Calculated properties

* In2Se3 (C2/m): r2SCAN+rVV10 hole mass (at 3° from [101]) 0.70 m_e, hole mass (along b) 0.77 m_e, hole mass (at 3° from [10−1]) 1.4 m_e
* CdCrF6 (R-3): r2SCAN+U hole mass (in the ab plane) 7.4 m_e, hole mass (along c) 13 m_e
* Hg2KCs3Cl8 (P-3m1): r2SCAN+rVV10 hole mass (in the ab plane) 2.9 m_e, hole mass (along c) 12 m_e
* C10H8N2O5 (Ima2): r2SCAN+rVV10 hole mass (along a) 1.5 m_e, hole mass (along b) 2.1 m_e
* C10H20ClNO3 (Cc): r2SCAN+rVV10 hole mass (at 7° from the normal to the bc plane) 8.1 m_e, hole mass (along b) 17 m_e, hole mass (at 7° from c) 38 m_e
* MoTa2O6 (P42/mnm): r2SCAN+U hole mass (in the ab plane) 1.2 m_e, hole mass (along c) 9.2 m_e
* Mn2ZnBa6Cl6F12 (P-3): r2SCAN+U hole mass (along c) 8.6 m_e
* NpScCa2N4 (P2/m): DFT (r2SCAN) hole mass (along b) 0.61 m_e, hole mass (at 17° from the normal to the ab plane) 7.7 m_e, hole mass (at 17° from a) 25 m_e